Computed values

Crystal; Symmetry; System; Method; Remark; Result
As4SO7; P-1; at 3 GPa; SOGGA; doubtful; hole effective mass (harmonic mean over directions) 1.107 m_e
SnGeS3; No. 14; -; rev-vdW-DF2; -; hole effective mass (harmonic mean over directions) 0.795 m_e
Cs2Mg2KTlTe4; No. 8; +4.5% shear, axes [100] and [010]; N12; -; hole effective mass (harmonic mean over directions) 0.757 m_e
Rb2KAu3Sb2; No. 166; -; DFT (r2SCAN); -; hole effective mass (harmonic mean over directions) 0.513 m_e
face-centered cubic Ar; -; -; rVV10; doubtful; hole effective mass (harmonic mean over directions) 2.268 m_e
InCu7O4; No. 12; -; rSCAN; -; hole effective mass (harmonic mean over directions) 1.497 m_e
MgZnAl4Se8; No. 160; -; DFT (r2SCAN); doubtful; hole effective mass (harmonic mean over directions) 0.777 m_e
C6H5BrN2; No. 2; under an applied pressure of 4 GPa; r2SCAN+D3(BJ); doubtful: the cell isn't fully relaxed; hole effective mass (harmonic mean over directions) 5.489 m_e
C16F8I2; P21/c; -; rVV10; doubtful; hole effective mass (harmonic mean over directions) 3.905 m_e
Sc5YGaN7; No. 160; -; DFT (r2SCAN); -; hole effective mass (harmonic mean over directions) 0.584 m_e
C2H4O2SSe; Pc; at 3 GPa; r2SCAN+D3(BJ); -; hole effective mass (harmonic mean over directions) 1.286 m_e
SnMgSSe; -; sheet, isotropic in-plane strain of +0.75%; DFT (r2SCAN); -; "hole effective mass (harmonic mean over directions) 1.589 m_e; strain energy E_s 1.196 meV atom⁻¹; avg. in-plane σ_2D (tension > 0) 0.750 N/m"